First-principles data

Hf₂₄In₇Ga₈B₂₄ (#150) (temperature: 1000) was studied in PET-MAD, by classical dynamics, where its linear thermal expansivity α averaged over 300–1000 K in MD with a foundation potential equals 10.1 ppm/°C.
Within PET-MAD, by classical dynamics, NiCu₂Al₃ (#164) (temperature: 1000) is found to have a linear thermal expansivity α averaged over 300–1000 K in MD with a foundation potential of 19.4 ppm/°C.